Relaxed structures from a DFT study of interstitial Ni in MgZnSe2 (P-4m2)

They can include metastable forms and reference structures, such as a clean host or a free molecule. Learned potentials proposed many of the starting structures, and made any amorphous part.

A periodic cell (Mg12NiSe24Zn12, charge +2, atomic moments summing to 1.7 μB), relaxed in r2SCAN+rVV10:
49
Lattice="-4.0806 -8.1612 -5.8158 4.0806 -8.1612 5.8158 -8.1612 4.0806 5.8158" pbc="T T T"
Ni -3.914 -8.18 -2.9
Zn -6.268 -6.019 -2.93
Se -6.017 -8.181 -1.631
Se -2.06 -12.293 -1.532
Se -2.012 -8.184 -1.496
Se -6.132 -4.08 -1.519
Se -2.043 -4.065 -1.511
Mg -8.174 -4.083 -0.007
Mg -4.097 -4.106 -0.002
Mg -4.092 -8.176 0.149
Se -0.026 -14.358 1.537
Se -4.083 -10.255 1.53
Se -0.026 -10.276 1.531
Se -8.126 -6.133 1.505
Se -4.1 -6.106 1.55
Se -0.026 -6.082 1.52
Se -8.144 -2.051 1.52
Se -4.137 -2.049 1.484
Se -0.033 -2.004 1.53
Zn -6.125 -10.228 2.89
Zn -2.06 -10.209 2.912
Zn -10.12 -6.26 2.869
Zn -6.119 -6.144 2.949
Zn -2.06 -6.144 2.912
Zn -2.191 -2.177 2.88
Zn -6.126 -2.061 2.928
Zn -10.121 -1.939 2.882
Se 1.987 -8.172 4.215
Se -6.1 -12.263 4.258
Se -6.113 -8.205 4.279
Se -2.056 -8.178 4.262
Se -6.155 -4.095 4.296
Se -2.071 -4.114 4.29
Se -6.051 0.009 4.262
Mg -8.155 -8.141 5.736
Mg -8.109 -0.057 5.723
Mg -4.075 -8.172 5.801
Mg -0.021 -8.178 5.768
Mg -4.11 -4.115 5.811
Mg -0.031 -4.09 5.793
Mg -4.072 -0.025 5.837
Mg -8.072 -4.103 5.936
Se -4.094 -6.148 7.33
Se -0.038 -6.141 7.286
Se -4.067 -2.063 7.315
Zn -6.124 -6.141 8.681
Zn -2.06 -6.122 8.683
Zn -6.119 -2.052 8.662
Mg -4.112 -4.098 11.439

A periodic cell (Mg12NiSe24Zn12, charge +4, atomic moments summing to 1.7 μB), relaxed in r2SCAN+rVV10:
49
Lattice="-4.0806 -8.1612 -5.8158 4.0806 -8.1612 5.8158 -8.1612 4.0806 5.8158" pbc="T T T"
Zn -2.047 -10.208 -2.905
Zn -6.328 -6.137 -2.786
Zn -2.026 -6.135 -2.761
Se -6.098 -8.194 -1.583
Se -6.052 -4.084 -1.574
Se -2.084 -12.237 -1.53
Se -2.052 -8.187 -1.519
Se -2.023 -4.069 -1.529
Mg -0.13 -12.115 0.016
Mg -8.108 -8.184 -0.007
Mg -4.097 -8.179 -0.012
Mg -0.044 -8.136 0.017
Mg -8.016 -4.201 0.013
Mg -4.048 -4.136 -0.004
Mg -0.094 -0.137 -0.004
Se 0.129 -14.291 1.443
Se -8.263 -2.038 1.441
Se -4.071 -10.196 1.531
Se -4.074 -6.165 1.543
Se -4.079 -2.057 1.464
Se -0.005 -10.147 1.576
Se -8.158 -6.183 1.571
Se -0.002 -6.113 1.571
Se 0.004 -2.104 1.56
Zn -6.131 -10.19 2.759
Zn -6.102 -5.911 2.786
Zn -2.056 -10.174 2.905
Zn 2.027 -10.194 2.914
Zn -2.038 -6.105 2.905
Zn 2.035 -6.105 2.906
Zn -2.063 -2.077 2.859
Zn -5.88 -2.053 3.037
Se 2.026 -8.151 4.275
Se -2.035 -8.143 4.272
Se -6.157 -4.064 4.329
Se -2.088 -4.074 4.266
Se -6.107 -0.013 4.31
Se -6.093 -12.11 4.398
Se -6.129 -8.289 4.402
Ni -6.113 -10.199 5.83
Mg -0.001 -8.155 5.783
Mg -3.979 -8.019 5.842
Mg -4.076 -4.048 5.825
Mg -0.054 -4.029 5.771
Mg -8.163 -0.031 5.807
Se 0.002 -6.081 7.294
Se -4.083 -6.045 7.402
Se -4.109 -2.029 7.353
Zn -2.013 -6.331 8.579

A periodic cell (Mg12NiSe24Zn12, charge +4, atomic moments summing to 3.1 μB), relaxed in r2SCAN+rVV10:
49
Lattice="-4.0806 -8.1612 -5.8158 4.0806 -8.1612 5.8158 -8.1612 4.0806 5.8158" pbc="T T T"
Zn -2.032 -10.217 -2.895
Zn -6.284 -6.133 -2.809
Zn -2.005 -6.133 -2.764
Se -6.083 -8.188 -1.585
Se -6.026 -4.085 -1.572
Se -2.056 -12.239 -1.517
Se -2.026 -8.186 -1.517
Se -1.998 -4.077 -1.511
Mg -0.1 -12.103 0.024
Mg -8.092 -8.189 -0.001
Mg -4.075 -8.174 -0.02
Mg -0.018 -8.131 0.03
Mg -7.979 -4.213 0.021
Mg -4.026 -4.14 0.005
Mg -0.071 -0.148 0.009
Se 0.141 -14.292 1.451
Se -4.055 -10.19 1.539
Se -4.074 -2.059 1.478
Se -8.217 -2.041 1.458
Se 0.019 -10.145 1.591
Se -8.14 -6.189 1.575
Se -4.055 -6.17 1.567
Se 0.018 -6.117 1.593
Se 0.018 -2.108 1.573
Zn -6.107 -10.208 2.789
Zn -6.096 -5.927 2.802
Zn -2.037 -10.172 2.9
Zn -2.012 -6.102 2.922
Zn -2.052 -2.078 2.862
Zn 2.035 -10.187 2.956
Zn -5.893 -2.042 3.034
Se -2.011 -8.148 4.287
Se 2.044 -8.142 4.302
Se -6.139 -4.067 4.325
Se -2.073 -4.069 4.283
Se -6.09 -0.006 4.318
Se -6.065 -12.135 4.412
Se -6.093 -8.278 4.416
Mg 0.017 -8.146 5.807
Mg -4.072 -4.046 5.838
Mg -0.029 -4.031 5.775
Mg -8.137 -0.038 5.827
Ni -6.079 -10.199 5.851
Mg -3.944 -8.005 5.867
Se 0.007 -6.072 7.321
Se -4.077 -6.039 7.424
Se -4.076 -2.029 7.367
Zn -2.014 -6.311 8.611
Zn -6.095 -2.029 8.735

A periodic cell (Mg12NiSe24Zn12), relaxed in r2SCAN+rVV10:
49
Lattice="-4.0806 -8.1612 -5.8158 4.0806 -8.1612 5.8158 -8.1612 4.0806 5.8158" pbc="T T T"
Zn -6.166 -6.12 -2.959
Zn -2.143 -10.192 -2.918
Zn -2.136 -6.134 -2.938
Se -2.057 -12.227 -1.562
Se -6.205 -8.158 -1.565
Se -6.12 -4.082 -1.585
Se -2.063 -4.096 -1.578
Se -2.153 -8.142 -1.382
Mg -8.174 -4.082 -0.108
Mg -0.027 -12.211 -0.036
Mg -4.245 -8.163 0.032
Mg -0.015 -8.146 -0.012
Mg -12.21 -4.089 0.004
Mg -4.095 -4.103 -0.044
Mg -0.045 -4.104 -0.033
Se -0.062 -14.262 1.469
Se -4.101 -10.214 1.507
Se 0.002 -10.188 1.499
Se -8.109 -6.062 1.505
Se -4.074 -6.115 1.515
Se 0.004 -6.118 1.52
Se -8.127 -2.1 1.501
Se -4.09 -2.056 1.473
Se -0.065 -2.067 1.488
Ni -9.011 -4.108 2.544
Zn -6.142 -10.207 2.877
Zn -2.042 -10.193 2.866
Zn -6.085 -6.108 2.916
Zn -2.035 -6.133 2.898
Zn -2.083 -2.057 2.885
Zn -6.093 -2.046 2.89
Se -6.15 -12.258 4.225
Se -6.142 -8.171 4.267
Se -2.058 -8.174 4.276
Se 2.064 -8.164 4.275
Se -6.123 -4.07 4.296
Se -2.065 -4.086 4.276
Se -6.167 0.003 4.258
Mg -4.112 -8.2 5.786
Mg 0.006 -8.176 5.771
Mg -4.086 -4.077 5.825
Mg -0.014 -4.078 5.779
Mg -4.153 0.04 5.793
Se -4.106 -6.152 7.299
Se -0.034 -6.131 7.285
Se -4.097 -2.006 7.308
Zn -6.129 -6.115 8.704
Zn -2.067 -6.134 8.668
Zn -6.122 -2.041 8.713

A periodic cell (Mg12NiSe24Zn12, charge +1, atomic moments summing to 0.9 μB), relaxed in r2SCAN+rVV10 with forces of up to 0.14 eV/Å left:
49
Lattice="-4.0806 -8.1612 -5.8158 4.0806 -8.1612 5.8158 -8.1612 4.0806 5.8158" pbc="T T T"
Zn -6.173 -6.118 -2.961
Zn -2.167 -6.038 -2.965
Zn -2.155 -10.283 -2.95
Se -6.179 -8.151 -1.569
Se -6.107 -4.082 -1.593
Se -2.063 -12.244 -1.543
Se -2.068 -4.081 -1.549
Se -2.108 -8.152 -1.411
Mg -8.171 -4.086 -0.172
Mg -0.021 -12.223 -0.029
Mg -4.109 -4.085 -0.023
Mg -0.036 -4.103 -0.018
Mg -4.248 -8.166 0.053
Mg 0.021 -8.154 0.057
Se -0.062 -14.286 1.465
Se -4.097 -10.218 1.51
Se -0.002 -10.214 1.516
Se -8.131 -6.078 1.515
Se -4.075 -6.112 1.514
Se -0.007 -6.106 1.537
Se -8.14 -2.089 1.51
Se -4.089 -2.041 1.486
Se -0.06 -2.047 1.49
Ni -8.909 -4.084 2.58
Zn -6.151 -10.208 2.857
Zn -2.045 -10.185 2.871
Zn -6.052 -6.118 2.938
Zn -2.042 -6.129 2.912
Zn -2.084 -2.06 2.897
Zn -6.056 -2.034 2.916
Se -6.164 -12.257 4.218
Se -6.153 -8.181 4.254
Se -2.06 -8.176 4.273
Se 2.033 -8.164 4.257
Se -6.133 -4.071 4.298
Se -2.074 -4.084 4.274
Se -6.176 0.013 4.251
Mg -4.117 -8.166 5.747
Mg -4.146 0 5.747
Mg -0.005 -8.165 5.774
Mg -4.084 -4.081 5.829
Mg -0.034 -4.084 5.786
Se -4.115 -6.16 7.299
Se -0.034 -6.129 7.294
Se -4.107 -2.003 7.305
Zn -6.127 -6.115 8.704
Zn -2.072 -6.134 8.651
Zn -6.121 -2.044 8.71
Mg -4.09 -4.094 11.593

A periodic cell (Mg12NiSe24Zn12, charge +3, atomic moments summing to 2.4 μB), relaxed in r2SCAN+rVV10:
49
Lattice="-4.0806 -8.1612 -5.8158 4.0806 -8.1612 5.8158 -8.1612 4.0806 5.8158" pbc="T T T"
Zn -2.07 -10.206 -2.894
Zn -6.304 -6.136 -2.79
Zn -2.017 -6.128 -2.756
Se -6.1 -8.188 -1.579
Se -6.042 -4.084 -1.572
Se -2.087 -12.24 -1.546
Se -2.052 -8.183 -1.524
Se -2.02 -4.069 -1.524
Mg -0.136 -12.115 0.001
Mg -8.114 -8.188 -0.016
Mg -4.095 -8.169 -0.006
Mg -0.051 -8.137 0.042
Mg -8.002 -4.213 0.002
Mg -4.041 -4.136 0.011
Mg -0.009 -4.104 0.026
Mg -0.115 -0.129 -0.009
Se 0.124 -14.287 1.437
Se -8.24 -2.045 1.444
Se -4.067 -10.198 1.526
Se -0.003 -6.114 1.542
Se -4.09 -2.051 1.472
Se -0.005 -2.076 1.54
Se -0.004 -10.169 1.554
Se -8.168 -6.185 1.562
Se -4.061 -6.163 1.556
Zn -6.121 -10.21 2.765
Zn -6.103 -5.914 2.763
Zn -2.046 -10.171 2.904
Zn 2.005 -10.193 2.939
Zn -2.007 -6.102 2.929
Zn 2.022 -6.107 2.903
Zn -2.061 -2.079 2.872
Zn -5.912 -2.054 3.017
Se -2.023 -8.151 4.276
Se 2.015 -8.143 4.265
Se -6.167 -4.077 4.317
Se -2.084 -4.069 4.275
Se -6.12 -0.009 4.304
Se -6.092 -12.131 4.398
Se -6.114 -8.283 4.4
Ni -6.11 -10.199 5.838
Mg 0.002 -8.152 5.793
Mg -3.956 -8.017 5.84
Mg -4.079 -4.049 5.815
Mg -0.047 -4.031 5.771
Se 0.001 -6.079 7.307
Se -4.101 -2.03 7.35
Se -4.094 -6.047 7.402
Zn -2.022 -6.32 8.584

A periodic cell (Mg12NiSe24Zn12, charge +2, atomic moments summing to 1.8 μB), relaxed in r2SCAN+rVV10:
49
Lattice="-4.0806 -8.1612 -5.8158 4.0806 -8.1612 5.8158 -8.1612 4.0806 5.8158" pbc="T T T"
Zn -6.085 -6.157 -2.77
Se -2.027 -12.336 -1.489
Se -6.125 -8.217 -1.521
Se -2.082 -8.212 -1.521
Se -6.118 -4.101 -1.51
Se -2.065 -4.13 -1.531
Mg -4.111 -8.188 0.03
Mg -8.152 -4.148 0.01
Mg -4.096 -4.131 0.026
Se -0.073 -14.314 1.456
Se -4.074 -10.222 1.546
Se -8.141 -6.186 1.529
Se -4.078 -6.158 1.53
Se -0.027 -6.154 1.505
Se -8.17 -2.079 1.489
Se -4.079 -2.101 1.543
Se -0.001 -2.126 1.545
Se -0.006 -10.175 1.563
Zn -10.174 -6.068 2.817
Zn -6.12 -10.228 2.9
Zn -2.059 -10.232 2.932
Zn -6.098 -6.152 2.908
Zn -2.053 -6.155 2.9
Zn -6.135 -2.106 2.885
Zn -2.049 -2.083 2.915
Zn -10.049 -2.102 2.987
Se -6.074 -12.288 4.252
Se -6.107 -8.197 4.27
Se -2.067 -8.186 4.274
Se -6.146 -4.118 4.271
Se -2.066 -4.124 4.268
Se -6.118 -0.065 4.262
Se 2.054 -8.111 4.356
Mg -0.089 -8.304 5.802
Mg -4.088 -8.19 5.8
Mg -8.061 -8.087 5.829
Ni 2.005 -6.129 5.827
Mg -8.167 -4.097 5.79
Mg -4.107 -4.09 5.772
Mg -0.099 -4.023 5.81
Mg -8.152 -0.051 5.79
Mg -4.091 -0.044 5.803
Mg -8.053 3.95 5.816
Se 0.059 -6.169 7.31
Se -4.069 -6.127 7.317
Se -4.064 -2.08 7.326
Zn -6.098 -6.301 8.612
Zn -6.126 -2.095 8.573
Zn -2.139 -6.187 8.796

A periodic cell (Mg12NiSe24Zn12, charge +2, atomic moments summing to 1.8 μB), relaxed in r2SCAN+rVV10 with forces of up to 0.18 eV/Å left:
49
Lattice="-4.0806 -8.1612 -5.8158 4.0806 -8.1612 5.8158 -8.1612 4.0806 5.8158" pbc="T T T"
Mg -4.063 -8.17 -5.784
Zn -6.096 -6.292 -2.975
Zn -2.137 -6.151 -2.779
Se -2.046 -12.259 -1.501
Se -6.111 -8.196 -1.482
Se -2.012 -8.2 -1.51
Se -1.96 -4.095 -1.516
Se -6.059 -4.004 -1.398
Mg -4.06 -12.217 0.026
Mg -0.011 -12.235 0.002
Mg -4.041 -8.182 0.025
Mg -8.223 -4.215 0.005
Mg -8.153 -8.197 0.054
Mg -3.925 -4.179 0.054
Mg 0.038 -4.143 0.06
Ni -6.178 -2.079 0.146
Se 0.041 -10.218 1.544
Se -8.122 -2.069 1.542
Se 0.036 -2.066 1.532
Se -4.083 -2.035 1.496
Se 0.018 -14.269 1.552
Se -4.078 -10.201 1.561
Se -8.139 -6.164 1.57
Se -4.06 -6.179 1.596
Se 0.034 -6.181 1.587
Zn -2.01 -10.241 2.808
Zn -6.117 -10.215 2.934
Zn 2.057 -10.202 2.94
Zn -10.177 -6.162 2.933
Zn -6.118 -6.145 2.95
Zn -2.002 -6.069 2.879
Zn -1.85 -2.086 3.026
Zn -6.029 -2.044 3.051
Se -6.128 -12.245 4.31
Se -6.139 -8.184 4.305
Se 2.085 -8.167 4.306
Se -6.097 -4.104 4.312
Se -2.049 -4.117 4.34
Se -6.099 -0.002 4.335
Se -2.016 -8.28 4.406
Mg -4.168 -8.084 5.842
Mg 0.119 -8.042 5.847
Mg -8.139 -4.101 5.834
Mg -4.09 -4.091 5.877
Se -4.063 -6.124 7.397
Se 0.01 -6.061 7.418
Se -4.057 -2.059 7.374
Zn -2.048 -6.132 8.781
Zn -6.068 -2.046 8.759

A periodic cell (Mg12NiSe24Zn12, charge +1, atomic moments summing to 1 μB), relaxed in r2SCAN+rVV10 with forces of up to 0.17 eV/Å left:
49
Lattice="-4.0806 -8.1612 -5.8158 4.0806 -8.1612 5.8158 -8.1612 4.0806 5.8158" pbc="T T T"
Zn -6.086 -6.123 -2.884
Se -6.082 -8.155 -1.498
Se -1.985 -8.124 -1.492
Se -6.075 -4.08 -1.528
Se -2.021 -4.048 -1.547
Se -1.938 -12.201 -1.424
Mg -4.039 -8.16 0.018
Mg -8.123 -8.138 0.024
Mg -12.186 -4.098 -0.013
Mg -8.099 -4.063 0.009
Mg -4.044 -4.075 -0.006
Mg -4.018 -12.205 0.115
Se 0.049 -10.186 1.548
Se -0.001 -6.157 1.489
Se -8.109 -6.099 1.547
Se -4.067 -6.11 1.519
Se -8.115 -2.031 1.539
Se -4.05 -2.033 1.511
Se 0.043 -14.346 1.562
Se -4.051 -10.16 1.58
Se 0.037 -2.116 1.583
Zn -1.996 -10.201 2.924
Zn -2.077 -6.177 2.898
Zn -6.076 -6.112 2.934
Zn -10.097 -6.038 2.936
Ni 0.275 -4.232 2.921
Zn -10.142 -2.02 2.917
Zn -6.077 -2.021 2.902
Zn -2.083 -1.98 2.925
Zn -6.08 -10.191 2.966
Se -6.066 -12.252 4.312
Se -1.999 -8.161 4.299
Se -6.072 -8.143 4.318
Se 2.084 -8.129 4.3
Se -6.009 -4.06 4.285
Se -1.93 -4.079 4.274
Se -6.058 0.006 4.292
Mg -8.13 -0.028 5.725
Mg -4.029 -8.152 5.835
Mg 0.038 -8.145 5.819
Mg -8.055 -4.149 5.758
Mg -4.001 -4.07 5.847
Mg -8.021 -8.193 5.93
Se -4.02 -6.107 7.35
Se 0.048 -6.126 7.36
Se -4.007 -2.02 7.351
Zn -6.061 -6.079 8.719
Zn -1.991 -6.115 8.735
Zn -6.021 -2.038 8.708

A periodic cell (Mg12NiSe24Zn12), relaxed in r2SCAN+rVV10 with forces of up to 0.19 eV/Å left:
49
Lattice="-4.0806 -8.1612 -5.8158 4.0806 -8.1612 5.8158 -8.1612 4.0806 5.8158" pbc="T T T"
Zn -6.047 -6.08 -2.864
Se -2.004 -12.261 -1.522
Se -2.004 -8.182 -1.503
Se -6.076 -8.145 -1.514
Se -1.977 -4.091 -1.512
Se -6.036 -4.12 -1.27
Mg 0.002 -12.252 0.046
Mg -8.122 -8.162 0.001
Mg -4.04 -8.174 0.014
Mg -12.204 -4.089 0.022
Mg -8.174 -4.094 0.044
Mg -3.928 -4.089 0.104
Se -4.117 -10.246 1.509
Se 0.045 -10.2 1.546
Se 0.042 -2.048 1.546
Se 0.05 -14.298 1.556
Se -4.054 -6.161 1.569
Se -8.147 -6.143 1.551
Se 0.016 -6.131 1.55
Se -8.139 -2.047 1.553
Se -4.027 -2.017 1.564
Ni -3.313 -12.19 2.694
Zn -6.134 -10.19 2.916
Zn -2.021 -6.163 2.938
Zn -10.168 -6.14 2.931
Zn -6.112 -6.133 2.93
Zn -10.163 -2.06 2.937
Zn -6.091 -2.054 2.909
Zn -1.985 -2.02 2.943
Zn -1.954 -10.244 2.959
Se -6.093 -12.255 4.284
Se -6.116 -8.17 4.313
Se -2.012 -8.194 4.317
Se 2.077 -8.169 4.306
Se -6.101 -4.086 4.296
Se -2.044 -4.093 4.272
Se -6.083 -0.011 4.296
Mg -4.067 -8.187 5.826
Mg 0.043 -8.16 5.828
Mg -8.128 -4.084 5.836
Mg -4.062 -4.088 5.822
Mg 0.009 -4.096 5.751
Mg -8.107 -0.011 5.841
Se -4.077 -6.133 7.333
Se -0.029 -6.093 7.338
Se -4.075 -2.046 7.341
Zn -6.095 -6.13 8.735
Zn -2.066 -6.144 8.725
Zn -6.103 -2.052 8.729

A periodic cell (Mg12NiSe24Zn12, charge +2, atomic moments summing to 1.8 μB), relaxed in r2SCAN+rVV10:
49
Lattice="-4.0806 -8.1612 -5.8158 4.0806 -8.1612 5.8158 -8.1612 4.0806 5.8158" pbc="T T T"
Zn -6.165 -6.006 -2.986
Zn -2.072 -10.201 -2.892
Zn -2.06 -6.131 -2.875
Se -2.013 -12.264 -1.538
Se -2.056 -8.176 -1.516
Se -6.19 -4.098 -1.494
Se -2.102 -4.093 -1.521
Se -6.167 -8.27 -1.438
Mg -0.013 -12.29 0.049
Mg -0.038 -8.172 0.015
Mg -4.029 -8.059 0.017
Mg -4.118 -4.077 0
Mg -0.06 -4.066 -0.027
Mg -0.038 -0.02 0.01
Ni -6.104 -10.214 0.058
Mg -8.218 -4.091 0.056
Se -4.135 -10.215 1.522
Se -0.047 -10.219 1.523
Se -0.044 -6.099 1.52
Se -0.014 -2.058 1.53
Se -4.139 -2.047 1.524
Se -0.036 -14.335 1.573
Se -8.189 -6.122 1.573
Se -4.131 -6.081 1.581
Se -8.207 -2.06 1.556
Zn -2.072 -6.259 2.829
Zn -2.076 -2.054 2.776
Zn 1.989 -10.245 2.902
Zn -6.173 -2.052 2.916
Zn -1.968 -10.214 2.994
Zn -6.176 -6.136 2.963
Zn 1.883 -6.144 2.989
Zn -6.181 -10.224 3.057
Se -6.151 -12.277 4.318
Se -6.144 -8.174 4.33
Se -2.082 -8.166 4.319
Se 2.03 -8.187 4.264
Se -6.184 -4.082 4.293
Se -6.183 -0.019 4.282
Se -2.069 -4.005 4.372
Mg -0.002 -8.19 5.8
Mg -4.209 -4.198 5.825
Mg 0.076 -4.199 5.821
Mg -4.224 0.073 5.837
Mg -4.116 -8.197 5.863
Se -4.045 -2.066 7.293
Se -4.122 -6.165 7.372
Se -0.049 -6.184 7.374
Zn -2.101 -6.139 8.748

A periodic cell (Mg12NiSe24Zn12, charge +1, atomic moments summing to 0.9 μB), relaxed in r2SCAN+rVV10:
49
Lattice="-4.0806 -8.1612 -5.8158 4.0806 -8.1612 5.8158 -8.1612 4.0806 5.8158" pbc="T T T"
Zn -2.054 -10.206 -2.913
Zn -6.133 -6.12 -2.918
Zn -2.049 -6.136 -2.906
Se -6.178 -8.168 -1.559
Se -2.02 -12.24 -1.524
Se -2.043 -8.174 -1.53
Se -6.139 -4.097 -1.515
Se -2.035 -4.105 -1.519
Mg -4.121 -8.175 -0.118
Mg 0.001 -12.261 0.024
Mg -0.026 -8.168 0.016
Mg -8.181 -4.083 0.01
Mg -4.074 -4.082 -0.044
Mg -0.01 -0.017 0.025
Se -0.009 -14.295 1.541
Se -4.141 -10.191 1.538
Se 0.016 -10.21 1.531
Se -4.14 -6.162 1.543
Se -8.191 -6.133 1.514
Se 0.011 -6.124 1.528
Se -8.174 -2.068 1.548
Se -4.108 -2.103 1.546
Se -0.019 -2.057 1.544
Ni -3.521 -8.178 2.684
Zn -1.977 -10.262 2.899
Zn -6.222 -10.249 2.945
Zn 2.034 -10.214 2.945
Zn -6.224 -6.108 2.946
Zn -1.972 -6.059 2.896
Zn 2.032 -6.131 2.934
Zn -6.148 -2.054 2.933
Zn -2.059 -2.058 2.903
Se -6.14 -12.259 4.311
Se -6.11 -8.176 4.298
Se 2.033 -8.17 4.309
Se -6.144 -4.091 4.312
Se -2.058 -4.083 4.312
Se -6.128 -0.014 4.29
Se -2.015 -8.163 4.428
Mg -4.108 -4.103 5.834
Mg 0.02 -4.11 5.773
Mg -8.157 0.002 5.819
Mg -4.102 -0.015 5.821
Mg -4.123 -8.166 5.912
Mg 0.1 -8.181 5.931
Se -4.119 -2.054 7.343
Se -4.098 -6.114 7.382
Se -0.022 -6.093 7.355
Zn -2.056 -6.135 8.749

A periodic cell (Mg12NiSe24Zn12, charge +1, atomic moments summing to 0.9 μB), relaxed in r2SCAN+rVV10 with forces of up to 0.21 eV/Å left:
49
Lattice="-4.0806 -8.1612 -5.8158 4.0806 -8.1612 5.8158 -8.1612 4.0806 5.8158" pbc="T T T"
Zn -2.136 -10.114 -2.86
Zn -6.102 -6.096 -2.917
Zn -2.018 -6.071 -2.875
Se -1.999 -12.191 -1.511
Se -6.095 -8.125 -1.527
Se -2.03 -8.104 -1.489
Se -6.072 -4.058 -1.531
Se -2.009 -4.03 -1.521
Mg -8.108 -3.988 -0.054
Mg -4.052 -12.207 0.025
Mg -4.079 -8.122 0.024
Mg 0.014 -8.133 0.02
Mg -4.042 -4.028 -0.002
Mg -0.004 -12.212 0.098
Se -4.031 -10.165 1.547
Se -4.004 -6.068 1.522
Se 0.027 -6.083 1.527
Se -8.235 -6.036 1.522
Se -8.152 -2.018 1.537
Se -4.071 -2.005 1.53
Se -0.02 -2.005 1.529
Se 0.029 -14.266 1.558
Se 0.033 -10.149 1.557
Ni -7.658 -7.987 2.611
Zn -6.006 -10.269 2.943
Zn -1.989 -10.165 2.938
Zn -1.982 -6.082 2.936
Zn -5.966 -6.033 2.907
Zn -6.104 -2.032 2.889
Zn -2.045 -2.003 2.907
Zn 1.994 -6.102 2.955
Se -6.103 -12.254 4.312
Se -2.009 -8.12 4.304
Se 2.07 -8.122 4.311
Se -6.1 -4.044 4.307
Se -1.994 -4.035 4.3
Se -6.139 0.013 4.266
Se -6.081 -8.148 4.381
Mg -4.085 0.042 5.712
Mg -8.143 -12.202 5.837
Mg 0.028 -8.129 5.827
Mg -4.031 -4.037 5.787
Mg -8.148 0.039 5.828
Mg -3.977 -8.108 5.891
Se 0.022 -6.091 7.344
Se -4.062 -6.037 7.35
Se -4.057 -1.978 7.398
Zn -6.091 -6.072 8.75
Zn -2.013 -6.113 8.705

A periodic cell (Mg12NiSe24Zn12, charge +2, atomic moments summing to 1.7 μB), relaxed in r2SCAN+rVV10:
49
Lattice="-4.0806 -8.1612 -5.8158 4.0806 -8.1612 5.8158 -8.1612 4.0806 5.8158" pbc="T T T"
Zn -2.06 -10.201 -2.901
Zn -6.281 -6.126 -2.815
Zn -2.058 -6.12 -2.794
Se -6.093 -8.177 -1.57
Se -6.054 -4.08 -1.558
Se -2.073 -12.241 -1.549
Se -2.035 -8.174 -1.525
Se -2.023 -4.075 -1.513
Mg -0.108 -12.15 -0.004
Mg -8.116 -8.179 -0.02
Mg -4.079 -8.163 -0.01
Mg -0.028 -8.149 0.036
Mg -8.039 -4.184 -0.006
Mg -4.049 -4.118 0.022
Mg 0.003 -4.099 0.023
Mg -0.093 -0.097 -0.013
Se 0.071 -14.287 1.455
Se -4.069 -10.199 1.514
Se -0.002 -10.184 1.547
Se -8.163 -6.168 1.549
Se -0.007 -6.119 1.539
Se 0.001 -2.064 1.532
Se -8.165 -2.04 1.506
Se -4.088 -2.048 1.499
Se -4.072 -6.157 1.554
Zn -6.125 -10.2 2.777
Zn -6.114 -5.963 2.811
Zn -2.044 -10.18 2.896
Zn 2.008 -10.199 2.939
Zn -2.019 -6.115 2.928
Zn 2.027 -6.112 2.901
Zn -2.051 -2.07 2.872
Zn -6.011 -2.047 2.967
Se -2.021 -8.162 4.283
Se 2.013 -8.146 4.273
Se -6.147 -4.076 4.32
Se -2.064 -4.074 4.276
Se -6.113 -0.004 4.307
Se -6.105 -12.158 4.36
Se -6.123 -8.253 4.37
Mg 0 -8.162 5.81
Mg -3.986 -8.045 5.824
Mg -4.072 -4.06 5.81
Mg -0.028 -4.046 5.775
Ni -6.073 -10.204 5.868
Se -0.014 -6.087 7.317
Se -4.1 -2.033 7.334
Se -4.1 -6.066 7.386
Zn -2.043 -6.269 8.626

A periodic cell (Mg12NiSe24Zn12, charge +1, atomic moments summing to 1 μB), relaxed in r2SCAN+rVV10 with forces of up to 0.13 eV/Å left:
49
Lattice="-4.0806 -8.1612 -5.8158 4.0806 -8.1612 5.8158 -8.1612 4.0806 5.8158" pbc="T T T"
Ni -3.882 -8.182 -2.912
Zn -6.22 -6.077 -2.93
Se -6.074 -8.181 -1.57
Se -2.054 -12.259 -1.548
Se -1.999 -8.179 -1.457
Se -6.14 -4.093 -1.53
Se -2.049 -4.098 -1.528
Mg -8.139 -8.179 0.005
Mg -8.178 -4.091 -0.003
Mg -4.099 -4.104 -0.013
Mg -4.081 -8.178 0.083
Se -0.04 -14.324 1.508
Se -0.017 -10.262 1.529
Se -4.09 -10.245 1.52
Se -8.146 -6.133 1.514
Se -4.1 -6.117 1.531
Se -0.017 -6.099 1.521
Se -8.166 -2.056 1.521
Se -4.121 -2.054 1.491
Se -0.032 -2.036 1.497
Zn -6.128 -10.226 2.889
Zn -2.064 -10.216 2.904
Zn -10.159 -6.167 2.881
Zn -6.123 -6.137 2.927
Zn -2.063 -6.138 2.9
Zn -6.131 -2.058 2.908
Zn -2.129 -2.118 2.874
Zn -10.17 -2.022 2.892
Se 2.003 -8.175 4.234
Se -6.111 -12.264 4.262
Se -6.114 -8.193 4.273
Se -2.055 -8.177 4.264
Se -6.129 -4.093 4.289
Se -2.058 -4.1 4.275
Se -6.077 -0.008 4.269
Mg -8.129 -0.043 5.744
Mg -8.156 -8.158 5.752
Mg -4.08 -8.179 5.805
Mg -0.017 -8.179 5.78
Mg -4.088 -4.106 5.81
Mg -0.018 -4.093 5.789
Mg -8.08 -4.102 5.902
Se -4.092 -6.145 7.331
Se -0.035 -6.139 7.299
Se -4.077 -2.059 7.321
Zn -6.124 -6.151 8.701
Zn -2.056 -6.136 8.698
Zn -6.12 -2.045 8.685
Mg -4.103 -4.097 11.506
